Crystal; Space group; Case; Method; Result
tetragonal SmAuSi; P4/nmm; with the lattice vectors of SmRuSi; PBE; "density of states within about 0.2 eV of the Fermi level 2.597 states/eV per atom; spin polarisation near the Fermi level 75.09 %; largest spin moment on one atom 5.391 μB"
tetragonal Mn3Al; I4/mmm; -; revPBE; "density of states within about 0.2 eV of the Fermi level 0.817 states/eV per atom; mean Fermi velocity 2.685 10⁵ m/s; spin polarisation near the Fermi level -56.23 %; largest spin moment on one atom 3.166 μB"
C15 MgZn2; Fd-3m; -1% biaxial strain in the (001) plane; revPBE; density of states within about 0.2 eV of the Fermi level 0.232 states/eV per atom
hexagonal NbWS4; P-6m2; +0.8% isotropic strain within the (0001) plane; vdW-DF-C09; "density of states within about 0.2 eV of the Fermi level 0.439 states/eV per atom; energy relative to the unstrained cell 2.117 meV/atom; mean in-plane stress, positive in tension 2.193 GPa"
NbTa; Pm-3m; -; WC; "density of states within about 0.2 eV of the Fermi level 1.409 states/eV per atom; mean Fermi velocity 5.702 10⁵ m/s"
NbPbC2; P-3m1; -; r2SCAN; density of states within about 0.2 eV of the Fermi level 0.334 states/eV per atom
tetragonal Fe2CoAl; P4/mmm; -; LDA; "density of states within about 0.2 eV of the Fermi level 0.982 states/eV per atom; mean Fermi velocity 2.309 10⁵ m/s; spin polarisation near the Fermi level -56.68 %; largest spin moment on one atom 1.874 μB"
monoclinic PtNi3Ge2Si2; Pm; -; RPBE; density of states within about 0.2 eV of the Fermi level 0.306 states/eV per atom